First-principles data

With PBEsol, we obtain for the (001) face of rock-salt TiN in No. 225 (4.2 Å thick film) a ⟨d$_{NN}$⟩ of 2.043 Å, a film thickness (nucleus to nucleus) of 2.181 Å and a smallest interatomic separation of 2.043 Å. Calculations on the (111) face of W$_{3}$Ag in No. 221 (6.9 Å thick film) with PBEsol yield a ⟨d$_{NN}$⟩ of 2.728 Å, a film thickness (nucleus to nucleus) of 5.055 Å and a smallest interatomic separation of 2.698 Å. Calculations on the (010) surface of monoclinic Li2ZrO3 in C2/c (13.6 Å film) with PBE yield a ⟨d$_{NN}$⟩ of 2.002 Å, a film thickness (nucleus to nucleus) of 12.47 Å and a smallest interatomic separation of 1.947 Å. Calculations on the (100) surface of NiPtGeSi in Pmn21 (5.3 Å film) with PBEsol yield a ⟨d$_{NN}$⟩ of 2.328 Å, a film thickness (nucleus to nucleus) of 3.539 Å and a smallest interatomic separation of 2.278 Å.